First-principles data

- a-Ga-Zn-O (cation ratio Ga:Zn = 1:1), Zn atom (bonded to 4 O at 1.88 to 2.12 Å), defect-free quenched configuration #6: r²SCAN with semicore states (remark: such values missed their lab check; a learned potential made the glass) ⁶⁷Zn NMR quadrupolar coupling parameter C_Q 27.5 MHz
- Ge-centred dangling bond with Si₂Ge back-bonds near the SiO2/Si0.75Ge0.25(001) interface with Si0.75Ge0.25 at its own relaxed lattice constant, 0.9 Å into the Si0.75Ge0.25 from interface 1, total charge 0, reaction: Ge• + HF → Ge-F + H: r2SCAN (remark: one path at one site in one model; the released atom ends up bonded, not free; the products have a lower arrangement; not checked against measurements) reverse barrier 0.86 eV, E_FS − E_IS 0.39 eV